DFT results

At the transition-state theory on r2SCAN+rVV10 level, the reaction RuO4 → RuO3* + O* on bare copper(100) (1.01 nm² cell, gas at 10 Pa) (remark: this method missed its lab check on sticking probabilities; a higher saddle may lie on the way; the path was followed in a higher electronic state) shows a log10 of the net rate per site in s⁻¹ at 150 °C, for this reaction in the absence of competing ones of 4.3, a log10 of the net rate per site in s⁻¹ at 250 °C, for this reaction in the absence of competing ones of 4.2, a log10 of the net rate per site in s⁻¹ at 350 °C, for this reaction in the absence of competing ones of 4.1 and a log10 of the net rate per site in s⁻¹ at 450 °C, for this reaction in the absence of competing ones of 3.8.
At the transition-state theory on optB88-vdW//r2SCAN+rVV10 level, the reaction O-H* + Hf(MeCp)2Me(OMe) → O-Hf(MeCp)2Me* + MeOH (Hf(MeCp)2Me(OMe) = methoxo(methyl)bis(methylcyclopentadienyl)hafnium) on O-covered TiN(111) (1 ML O in the sites the next N layer would occupy), 1/3 of the O carrying H (1.62 nm² cell, gas at 10 Pa) (remark: r2SCAN+rVV10 missed its lab check on sticking probabilities; the saddle may be that of another motion; with estimated vibrations) shows a log10 of the net rate per site in s⁻¹ at 150 °C, for this reaction in the absence of competing ones of -9.7, a log10 of the net rate per site in s⁻¹ at 250 °C, for this reaction in the absence of competing ones of -8.4, a log10 of the net rate per site in s⁻¹ at 350 °C, for this reaction in the absence of competing ones of -7.6 and a log10 of the net rate per site in s⁻¹ at 450 °C, for this reaction in the absence of competing ones of -7.0.
At the transition-state theory on rev-vdW-DF2//r2SCAN+rVV10 level, the reaction [C6H4N3]* + Hf(NMe2)4 → NMe2* + [C6H4N3]Hf(NMe2)3* (Hf(NMe2)4 = tetrakis(dimethylamido)hafnium) at a full inhibitor layer of benzotriazole (bound by benzotriazole + OH* → C6H4N3* + H2O; 4.2 per nm²) on amorphous HfO₂ with 6.7 OH per 100 Å² of surface (1.19 nm² cell, gas at 10 Pa) (remark: not checked against measurements; a product has no bond to the surface, and might desorb; from a constrained structure, not a true saddle; one patch of a glass that a learned potential made; with estimated vibrations) shows a log10 of the net rate per site in s⁻¹ at 150 °C, for this reaction in the absence of competing ones of -30.6, a log10 of the net rate per site in s⁻¹ at 250 °C, for this reaction in the absence of competing ones of -26.2 and a log10 of the net rate per site in s⁻¹ at 350 °C, for this reaction in the absence of competing ones of -23.2.